{"formula": "Si(111):H with one H per top Si", "case": "etch step (*Si)GeH2F + HF(g) → *SiH + GeH2F2(g) (HF breaking the last Ge-Si back bond), surface unit cell of 1.15 nm²", "xc": "r2SCAN+rVV10", "remark": "not checked against measurements", "binding energy of the reactant on the surface before reaction (negative if bound) [eV]": -0.42, "energy of reaction between the separated reactants and the separated products [eV]": -0.21, "ΔE from separated reactants to adsorbed products, prior to desorption [eV]": -0.33, "ΔE_des of the gaseous product [eV]": 0.12}
{"formula": "α-cristobalite SiO2(101) with 4.9 single silanols per nm²", "case": "etch step (*O)3Si(OCH3) + H2O(g) → (*O)3Si(OH) + CH3OH(g) (H2O replacing OCH3), 1.63 nm² cell", "xc": "r2SCAN+rVV10", "remark": "not checked against measurements", "initial-state adsorption energy Ead (negative for binding) [eV]": -0.73, "net energy change from isolated reactants to isolated products [eV]": 0.13, "ΔEr for the most favorable site identified (isolated reactants → isolated products) [eV]": 0.04, "reaction energy before product desorption (relative to isolated reactants) [eV]": -0.55, "desorption energy E_des of the volatile product [eV]": 0.68}